Simulation summary

Within DFT-HSE06, a neutral Cd-on-Hg antisite defect (site 4 of 6) in triclinic CdHg6Te7 (P1, no. 1) (28-atom cell) is found to have a theoretical widest gap near the Fermi level of 0.300 eV and a theoretical gap between filled and empty levels of 0.300 eV.
Within DD-RSH-CAM, a neutral Hg-on-Zn antisite (site 2 of 5) in Hg3Zn5S8 (Pm) (32-atom cell) is found to have a theoretical widest gap near the Fermi level of 2.197 eV and a theoretical gap between filled and empty levels of 2.197 eV.
Vanadium incorporated on the Ti sublattice in monoclinic Fe2TiO5 (C2/c, no. 15) (1 in 4) was studied in PBE0-1/3, where its theoretical widest gap near the Fermi level equals 4.670 eV, its theoretical gap between filled and empty levels equals 4.670 eV, its net spin moment of the cell equals 1 μB and its largest spin moment on one atom equals 4.129 μB. In the lab, undoped Fe2TiO5 (Cmcm) shows a band gap of 2.2 eV.
Within DFT-HSE06, hexagonal FrScSe2 (P6_3/mmc, no. 194) is found to have a theoretical widest gap near the Fermi level of 2.281 eV and a theoretical gap between filled and empty levels of 2.281 eV.
A neutral vacant O site (next to 1 Al, 1 In and 1 Zn) in orthorhombic ZnInAlO4 (Cmcm, no. 63) (28-atom cell) was studied in DFT-HSE06, where its theoretical widest gap near the Fermi level equals 2.687 eV and its theoretical gap between filled and empty levels equals 2.687 eV.
Bi incorporated on the Se sublattice (site 1 of 3) in rhombohedral Be2Zn5S4Se3 (R3m, no. 160) (1 in 9) was studied in DFT-HSE06 (remark: doubtful: a missing or small moment may come from starting with too little spin, or none), where its theoretical widest gap near the Fermi level equals 1.445 eV, its net spin moment of the cell equals 0.000 μB and its largest spin moment on one atom equals 0.000 μB.
Mn incorporated on the Be sublattice in wurtzite-derived BeSiN2 (1 in 8) was studied in HISS, where its theoretical widest gap near the Fermi level equals 5.518 eV, its theoretical gap between filled and empty levels equals 5.518 eV, its net spin moment of the cell equals 5 μB and its largest spin moment on one atom equals 4.107 μB.
orthorhombic MgV2O5 (Cmcm, no. 63) was studied in AM05, where its theoretical widest gap near the Fermi level equals 1.872 eV and its theoretical gap between filled and empty levels equals 0.445 eV.
Within mTASK, rhombohedral Na2AgSbBr6 (R3, no. 146) is found to have a theoretical widest gap near the Fermi level of 2.764 eV and a theoretical gap between filled and empty levels of 2.764 eV.
Within DFT-HSE06, Mo incorporated on the Ti sublattice in ilmenite NiTiO3 (7.14% Mo) (remark: not the ground state; doubtful) is found to have a theoretical widest gap near the Fermi level of 1.817 eV, a theoretical gap between filled and empty levels of 1.747 eV, a net spin moment of the cell of 26 μB and a largest spin moment on one atom of 1.714 μB.
Within DFT-r2SCAN, Ge incorporated on the As sublattice in monoclinic BaZrAs2O8 (C2/m, no. 12) (1 in 8) is found to have a theoretical widest gap near the Fermi level of 3.587 eV and a theoretical gap between filled and empty levels of 1.016 eV.
Within TM, S incorporated on the O sublattice in rhombohedral AcOH (R-3m, no. 166) (1 in 8) is found to have a theoretical widest gap near the Fermi level of 2.769 eV and a theoretical gap between filled and empty levels of 2.769 eV.